Simulation summary

Compound	Space group	System	Theory	Remark	Isotropic ²⁹Si hyperfine coupling a [MHz]	Axial ²⁹Si hyperfine coupling b (A∥ = a + 2b) [MHz]
diamond cubic Si	Fd-3m	In on Si's site, charge 0, spin 1/2, about Cs symmetry, nucleus: Si with 4 Si at 2.35 to 2.36 Å, 3.72 Å from the atom with the most spin	DD-PBE0 on HSE06 geometries	the cell is far too small for this state; the isotropic part lacks core polarization	-4.03	-3.49